Calculated properties

second intermediate in the aqueous cleavage of the Si-Sb bond of Si(OH)3-SbH2 (a cluster model of antimony-doped silicon) by water, 3 further explicit waters, in pure water, associative path; at this point: with the bond broken and a new group on the center | ωB97M-V/SMD//B3LYP-D4 | intrinsic atomic orbital charge on the central Si: 1.96 e | intrinsic atomic orbital charge on the leaving Sb: -0.53 e
the third intermediate in the aqueous cleavage of the Si-Ge bond of SiF3-Ge(GeH3)3 (a cluster model of SiGe) by HF2⁻, 3 further explicit waters, etchant at 1 mol/L, associative path; at this point: with the bond broken and a new group on the center | ωB97M-V/SMD//B3LYP-D4 | intrinsic atomic orbital charge on the central Si: 2.10 e | intrinsic atomic orbital charge on the leaving Ge: -0.41 e
TS3 for H2O-mediated Si-Ge bond rupture in Si(OH)3-Ge(SiH3)3, a cluster representing SiGe, in aqueous solution, 3 further explicit waters, in pure water, associative path; at this point: H transfer | ωB97M-V/SMD//B3LYP-D4 | intrinsic atomic orbital charge on the central Si: 1.95 e | intrinsic atomic orbital charge on the leaving Ge: -0.46 e
the second intermediate in the aqueous cleavage of the Si-Si bond of SiF-Si at a corner of a ten-atom cage cut from silicon and capped with H, as on a (111) face (a cluster model of silicon) by NH2O⁻, 3 further explicit waters, etchant at 1 mol/L, associative path; at this point: with the bond broken and a new group on the center | ωB97M-V/SMD//B3LYP-D4 | intrinsic atomic orbital charge on the central Si: 1.10 e | intrinsic atomic orbital charge on the leaving Si: -0.30 e